When the reaction O-Pd(acac)* + N2H4 → O-Pd(NHNH2)* + Hacac (co-reactant's ligand exchange; following O-H* + Pd(acac)2 → O-Pd(acac)* + Hacac; the grafted Pd is bonded to one O and one OH of the surface) on α-cristobalite SiO2(101) with 4.9 single silanols per nm² (1.63 nm² cell) is calculated with r2SCAN+rVV10, the final length of the Pd-N bond formed in the reaction is 1.87 Å.